DFT results

CHNH2_ads → CHNH_ads + H_ads on aluminum-terminated theta-phase CuAl2(001) by r2SCAN+rVV10//rev-vdW-DF2 (remark: not checked against measurements) => reaction energy (each species adsorbed separately) 0.65 eV
the reaction Ta(NH2)F3* → Ta(HF)(NH)F2* on N-terminated ε-TaN(10-11) by r2SCAN+rVV10//rev-vdW-DF2 (remark: this method puts whole depositions too far uphill) => reaction energy (each species adsorbed separately) 1.52 eV
hydroxylated wurtzite ZnO(0001) surface with 5.6 OH per nm² in bridge sites, surface O atom (bonded to 2 H and Zn; donating 2 H bonds to O; 0.6 Å above the adsorbate-free surface's top heavy atom) beside reacted BCl3 (split into BCl (on O) and 2 × Cl (on Zn)), surface concentration Γ = 0.92 nm⁻² by r2SCAN ΔSCF on r2SCAN+rVV10 geometries (remark: its lab check passed, but had no case like this; the slab has an unscreened polarization field; other products may be lower) => final-state (screening) part of the O 1s shift (relative to the substrate's own line) 1.85 eV
aluminum (Fm-3m), (111) CTB, 3% tensile strain normal to the plane, including the work done against the constant normal stress by DFT (r2SCAN) (remark: not checked against measurements) => fault energy 55.4 mJ/m²
HfOsGe (P-62m), relaxed using the r2SCAN functional by r2SCAN + Boltzmann transport with a constant mean free path (remark: this method missed its lab check; so anisotropic that a polycrystal's value can lie far from the mean) => apparent carrier density from the size of the mean Hall coefficient at 295 K 0.796 ×10²² cm⁻³, Hall mobility at 295 K per nm of mean free path 4.89 cm²/(V s)
adsorbed layer of N(CH3)2 on Si-terminated TaSi2(10-12), slab area 1.53 × 10⁻¹⁴ cm² per cell by optB88-vdW//rev-vdW-DF2 (remark: not checked against measurements; the surface itself rearranges; a forced packing, past saturation) => mean formation energy per adsorbate (6.5 per nm², against CH4(g), NH3(g) and H2(g)) 1.76 eV
conversion of H2O and GeHF(GeH3)2 to GeH4 and GeHF(OH)(GeH3) in an aqueous medium, 1 M undissociated species in pure water, implicit solvent only by r2SCAN-D4/SMD//B3LYP-D4 (remark: checked against only a few measurements) => Gibbs energy of reaction at 25 °C -16.4 kJ/mol
ClF3 adsorbed on bare Si0.5Ge0.5(100), with buckled dimers (p(2×2)), coverage 0.82 per nm², reacted: split into Cl (on Ge) and 3 × F (on Si), 3 Cl-F bonds opened by r2SCAN+rVV10 (remark: one random arrangement of the alloy) => nonlocal dispersion term of the adsorption energy -0.16 eV
a-Si3N4 slab terminated by NH2 (4.3 nm⁻²) and NH (4.3 nm⁻²), reaction N-H* + Ru(EtCp)2 → N-Ru(EtCp)* + EtCpH (Ru(EtCp)2 = bis(ethylcyclopentadienyl)ruthenium) at a full inhibitor layer of 1,2,4-triazole (bound by triazole + NH2* → C2H2N3* + NH3; 3.4 per nm²), 1.16 nm² of surface per supercell by r2SCAN+rVV10 (remark: one patch of a glass that a learned potential made; the slab has a lower form) => Bader charge of the reacting N atom at the transition state -2.08 e, Bader charge of the reacting H atom at the transition state 0.37 e, Bader charge of the reacting Ru atom at the transition state 0.82 e, Bader charge of the reacting C atom at the transition state -0.20 e
hexagonal lanthana (P-3m1), v_La-mediated Sn_La diffusion, path: the lowest for long-range travel within one plane, charge -2 by hybrid DFT (HSE06) (remark: a rival form or path lies close; depends on the cell's size; not checked against measurements) => migration volume (positive if pressure raises the barrier) 15.9 Å³, slope of the migration barrier with tensile biaxial strain in the (001) plane -83 meV/%, slope of the migration barrier with tensile strain under uniaxial stress along [100] (minimum over orientations) -80 meV/%, slope of the migration barrier with tensile strain under uniaxial stress along [100] (maximum over orientations) 105 meV/%
two-atom system of uncharged La and W in free space, zero of energy at infinitely separated atoms, lowest electronic state obtained by scalar-relativistic LDA (remark: not checked against measurements) => interaction energy (0.9 Å apart) 484.6 eV, interaction energy (1 Å apart) 300.1 eV
aqueous 1:1 reaction between [Si(C6H4O2)2(OH)2]²⁻ and neutral C6H6O2 yielding [Si(C6H4O2)3]²⁻ with loss of 2 H2O, ligand, in any protonation state: catecholate by ωB97M-V/C-PCM//B3LYP-D4 with no outer waters (remark: not checked against measurements, and ωB97M-V/SMD's mean absolute error on binding constants is 8.1 log units) => log10 of the equilibrium constant at 25 °C 10.3
AlSb (F-43m), Sn on Sb's site by hybrid DFT (HSE06) (remark: may be too deep; a lower state may be missing; not checked against measurements) => emission width at 300 K (electron capture at charge 0) 0.25 eV
two-atom system of uncharged K and Hf in free space, energies in the center-of-mass system, collision at zero impact parameter, lowest state found by scalar-relativistic MP2 (remark: not checked against measurements) => distance of closest approach (at 300 eV) 0.834 Å, distance of closest approach (at 1000 eV) 0.598 Å
removal of SH from gaseous Hf(SH)3 to leave Hf(SH)2 by B2GP-PLYP-D3(BJ)//ωB97X-D3(BJ) (remark: not checked against measurements) => bond dissociation energy at 0 K 3.90 eV
zb-AlN:B with B on 12.5% of cation sites, 0 GPa, Al42B6N48 quasirandom supercell, single configuration by r2SCAN+rVV10 => volume per cation site 19.55 Å³
dried amorphous SiO2, with strained, exposed Si and 1.4 free OH per nm², N atom (in C9H17N2Zr; bonded to 2 C and Zr; N-C 1.44 to 1.45 Å, N-Zr 2.05 Å) of reacted ZrCp(NMe2)3 (split into C9H17N2Zr (on O) and C2H6N (on Si)), coverage 0.69 per nm² by PBEsol ΔSCF on r2SCAN+rVV10 geometries (remark: its lab check passed, but had no case like this; one small patch, and a learned potential made the glass; the surface is metastable, as it has a lower form; other products may be lower) => core-level N 1s binding energy (from the vacuum level of the adsorbate-free surface, calibrated to one measured line) 403.08 eV
one In atom on substrate-free graphene with a hexagonal six-atom vacancy whose 6 undercoordinated edge atoms are exchanged for N by rev-vdW-DF2 on r2SCAN+rVV10 geometries (remark: not checked against measurements; leaving the opening costs more) => barrier to pass through the sheet from where it lands 0.30 eV
face-centered cubic gold by hybrid DFT (HSE06) (remark: not checked against measurements) => Fermi surface area summed over both spins 35.7 Å⁻², mean Fermi velocity 16.6 ×10⁵ m/s, density of states at the Fermi level 0.234 states/(eV atom)
amorphous In-Ga oxide (In:Ga = 1:5), O atom (bonded to 3 Ga; 2.68 Å from the defect) at interstitial H (charge -1; as H on metal; nearest metals Ga at 1.5 Å, Ga at 2.8 Å, Ga at 3.1 Å, Ga at 3.3 Å and In at 3.4 Å) by LAK on r2SCAN geometries (remark: such values missed their lab check; a learned potential made the glass; usually not the lowest form at this charge) => quadrupole coupling C_Q of ¹⁷O 4.81 MHz
a-InGaZnO4 (low density, 5.53 g/cc), O atom (neighbours In at 2.09 Å (which has 5 O), In at 2.20 Å (5 O), In at 2.23 Å (6 O), In at 2.30 Å (6 O); 2.4 Å from the defect) at an O vacancy (charge +1; the missing O was bonded to 2 In and 2 Ga; nearest metals Ga at 1.9 Å, In at 2.1 Å, Ga at 2.5 Å, In at 2.6 Å and Ga at 3.4 Å) by DFT (r2SCAN) (remark: a learned potential made the glass; this form is never the stable one in HSE06) => net s spin on the atom (in its PAW sphere) 0.007 electrons, net p spin on the atom (in its PAW sphere) 0.041 electrons
the reaction Ru(OH)* + H* → Ru* + H2O* on Ru/Si-terminated CsCl-type RuSi(110) by optB88-vdW//rev-vdW-DF2 (remark: this method puts whole depositions too far uphill) => reaction energy (each species adsorbed separately) 0.59 eV
gas-phase dissociation guan → (CH3)2CHNCNCH(CH3)2 + NMe2, parent molecule: the neutral radical of the N,N'-diisopropyl-2-dimethylamidoguanidinato ligand by B2GP-PLYP-D3(BJ)//ωB97X-D3(BJ) (remark: not checked against measurements) => bond dissociation energy at 0 K 0.56 eV
Hf0.5Zr0.5O2 with the monoclinic P21/c structure, Sb acceptors on 6.25% of the cation sublattice, O-site vacancies (1.56%) providing charge compensation, 0 GPa, Hf15Zr15Sb2O63 quasirandom supercell, single configuration by DFT (r2SCAN) (remark: not checked against measurements) => shortest edge of the pseudocubic cell 5.144 Å, middle edge of the pseudocubic cell 5.230 Å, longest edge of the pseudocubic cell 5.323 Å